| Crystal | Symmetry | Case | Functional | Remark | Calculated band gap of the perfect crystal [eV] |
|---|---|---|---|---|---|
| AlAs | F-43m | intrinsic stacking fault on (111), under 3% tensile strain along the plane's normal, counting the work against that constant stress, repeated every 47 Å | HSE06 on r²SCAN geometries | not checked against measurements | 2.033 |
| gallium(III) arsenide | #216 | shifted (110) antiphase boundary, after sliding sideways from the ideal structure, repeated every 30 Å | TASK on r²SCAN geometries | not checked against measurements | 1.666 |
| silicon carbide | #186 | (10-10) Holt-type IDB, after sliding sideways from the ideal structure, repeated every 30 Å | HSE06 on r²SCAN geometries | not checked against measurements | 3.160 |